Calculated properties

full-Heusler SnHgBa2 | HSE06 hybrid DFT | theoretical band gap 0.26 eV
Hf3Pd2ZnAl3 (P-62m) | r2SCAN meta-GGA | colour CIELAB (L*) 80 | colour CIELAB (a*) 5 | colour CIELAB (b*) -1 | colour CIELAB (C*) 6
MgZnSi2As4 (I-4) | HSE06 hybrid DFT | theoretical band gap 1.81 eV
Ca2In2O5 (calcium indium oxide) (Ima2) | HSE06 hybrid DFT | theoretical band gap 2.38 eV
Pb2(CO3)(S2O3) (Pnma) | r2SCAN meta-GGA | energy above hull 33 meV/atom | cohesive energy 4.62 eV/atom | density 5.89 g/cm³ | formation energy with spin-orbit coupling -1.262 eV/atom [measured: density 5.947 g/cm³ (fassinaite, calculated from lattice parameters, X-ray)]
La3Pd4Au2 (C2/m) | r2SCAN meta-GGA | interband ε2 (0.5 eV) 54 | interband ε2 (0.75 eV) 30 | interband ε2 (1 eV) 24 | interband ε2 (1.25 eV) 19 | interband ε2 (1.5 eV) 15 | interband ε2 (2 eV) 14
Nb12InAl3 (Pmmm) | r2SCAN meta-GGA | colour CIELAB (L*) 81 | colour CIELAB (a*) 2 | colour CIELAB (b*) 2 | colour CIELAB (C*) 3
Sr-Rh-Sn compound Sr3Rh4Sn4 (I-43m) | r2SCAN meta-GGA | unscreened plasma energy of free electrons 2.27 eV | lowest plasmon 12.07 eV | sunlight absorbed by an opaque piece 48 % | daylight through a 10 nm film 32 % | mean interband ε2 from 800 to 2500 nm 33
Y-Ag-Au-Zn compound YAgAu2Zn2 (P-3m1) | r2SCAN meta-GGA | interband ε2 (3 eV) 5.7 | interband ε2 (5 eV) 6.3
Yb6TeO12 (R-3) | r2SCAN meta-GGA | field gradient Vzz (Te) 3.19 ×10²¹ V/m² | field gradient's asymmetry (Te) 0.02
Zr-Ni-Au compound ZrNi2Au (I-4m2) | r2SCAN meta-GGA | electrons per atom (filled shells, Zr 4d) 3.2 | band centre from the Fermi level (filled shells, Zr 4d) -3.12 eV | electrons per atom (filled shells, Ni 3d) 8.9 | band centre from the Fermi level (filled shells, Ni 3d) -1.85 eV | electrons per atom (filled shells, Au 5d) 9.5 | band centre from the Fermi level (filled shells, Au 5d) -5.77 eV
Ti5Ge (titanium germanide) (P-62m) | r2SCAN meta-GGA | bulk modulus 123 GPa
K3USe4 (potassium uranium selenide) (P2/c) | r2SCAN+rVV10 | formation energy -1.50 eV/atom
CaMg2VF8 (Cmmm) | r2SCAN+U shifted to the HSE06 gap | refractive index at 589 nm (along a) 1.43 | refractive index at 589 nm (along b) 1.44 | refractive index at 589 nm (along c) 1.47
Pt-Cu-Al compound Pt3Cu2Al (Cmmm) | r2SCAN meta-GGA | elastic constant (C44) 99.0 GPa | elastic constant (C55) 102 GPa | elastic constant (C66) 107 GPa
PrNdO2Cl2 (P4mm) | r2SCAN meta-GGA | electron effective mass 0.52 m_e
K3ZnNi2F9 (potassium zinc nickel fluoride) (P4/mmm) | HSE06 hybrid DFT | sizes of the largest moments within atomic spheres (Ni) 1.75 μB
HfNiTeO6 (P-31c) | r2SCAN+U shifted to the HSE06 gap | onset of direct absorption at 1 per μm 4.58 eV | theoretical onset above band gap 0.33 eV | onset of direct absorption at 10 per μm 5.27 eV | direct absorption at 589 nm 0.00 per μm | efficiency of an ideal solar cell 0.5 μm thick by direct absorption 0.0 %
TcK5O4Cl2 (Amm2) | r2SCAN shifted to the HSE06 gap | refractive index at 589 nm (along a) 1.69 | refractive index at 589 nm (along b) 1.68 | refractive index at 589 nm (along c) 1.74
Rb3LiTl2F9 (rubidium lithium thallium fluoride) (P-3m1) | r2SCAN meta-GGA | volume 16.8 Å³/atom
Cs2RbGaBi2 (Ibam) | r2SCAN+rVV10 | distance to the next valence band 0.05 eV
Sr-Au-Zn-Sn compound Sr2Au3ZnSn4 (P-4m2) | r2SCAN meta-GGA | density 8.74 g/cm³
La-Ag-Sn compound La8Ag2Sn (C2/m) | r2SCAN meta-GGA | states at Fermi level with spin-orbit coupling 1.02 per eV per atom
Rb3DySc2Se6 (rubidium dysprosium scandium selenide) (C2/m) | r2SCAN+rVV10 (remark: 4f levels left out) | energy above hull 6 meV/atom | density 4.84 g/cm³
LiCmSe2 (I41/amd) | r2SCAN meta-GGA | nearest neighbours (Cm–Se) 2.89 Å | nearest neighbours (Li–Se) 2.89 Å
K3Pm2YSe6 (potassium promethium yttrium selenide) (C2/m) | r2SCAN+rVV10 (remark: 4f levels left out) | theoretical band gap 2.20 eV
YFe3Ge2 (P63/mmc) | r2SCAN meta-GGA | interband ε2 (0.5 eV) 70 | interband ε2 (0.75 eV) 41 | interband ε2 (1 eV) 32 | interband ε2 (1.25 eV) 23 | interband ε2 (1.5 eV) 20 | interband ε2 (2 eV) 16
In4Se3S2 (C2/m) | r2SCAN+rVV10 | shear modulus 26.9 GPa | Young's modulus 68.7 GPa | Poisson ratio 0.28 | density 5.76 g/cm³ | hydrostatic bulk modulus 50.0 GPa | universal anisotropy index 0.31
RbCuNb3Cl9 (rubidium copper niobium chloride) (P-1) | r2SCAN meta-GGA | energy above hull 30 meV/atom | cohesive energy 4.09 eV/atom | density 3.80 g/cm³
La-Ir-Ga compound LaIrGa4 (Cmcm) | r2SCAN meta-GGA | states at the Fermi level per eV per atom of its element (La 5d) 0.36 | states at the Fermi level per eV per atom of its element (La 4f) 0.091 | states at the Fermi level per eV per atom of its element (Ir 5d) 0.30 | states at the Fermi level per eV per atom of its element (Ga 4s) 0.042 | states at the Fermi level per eV per atom of its element (Ga 4p) 0.21
TlSnAsSe3 (P21/m) | r2SCAN+rVV10 | electrons per atom (filled shells, Tl 6s) 1.9 | band centre from the valence band top (filled shells, Tl 6s) -5.23 eV | electrons per atom (filled shells, Tl 6p) 1.1 | electrons per atom (filled shells, Sn 5s) 1.8 | band centre from the valence band top (filled shells, Sn 5s) -5.95 eV | electrons per atom (filled shells, Sn 5p) 1.8
C13H17N3O (Cc) | r2SCAN+rVV10 | shear modulus 5.8 GPa | Young's modulus 15.0 GPa | Poisson ratio 0.29 | density 1.34 g/cm³ | hydrostatic bulk modulus 11.7 GPa | universal anisotropy index 2.0